{"formula": "surface reaction HCOOH* → COOH* + H* over Ru(0001) at a chd coverage of 1.3 per nm²", "case": "1.59 nm² cell, chd: 1,3-cyclohexadiene", "xc": "RPBE//rev-vdW-DF2", "remark": "not checked against measurements; the search may have missed a lower arrangement of the layer", "reaction energy with each species adsorbed separately [eV]": -0.57}
{"formula": "AlI2(ads) → AlI(ads) + I(ads) on Al/Cu-terminated θ-CuAl2(101)", "xc": "optB88-vdW//rev-vdW-DF2", "remark": "this method puts whole depositions too far uphill", "reaction energy with each species adsorbed separately [eV]": -0.15}
{"formula": "bare AlN(10-10)", "case": "etch step *AlBr + HBr(g) → *AlBr-Br + H (on 1 N), where Br is shared with Al (HBr splitting its H-Br bond; once the site has reacted with 1 HBr), 0.93 nm² cell", "xc": "r²SCAN+rVV10", "remark": "not checked against measurements; other bonds change too; the product isn't quite the equation's", "relative energy of the product (separated reactants = 0) [eV]": -3.08}
{"formula": "the reaction CHCHCCHCHCO* → CHCHCCHCH* + CO* on Rh(100)", "xc": "r²SCAN+rVV10//rev-vdW-DF2", "remark": "not checked against measurements", "reaction energy with each species adsorbed separately [eV]": -0.57}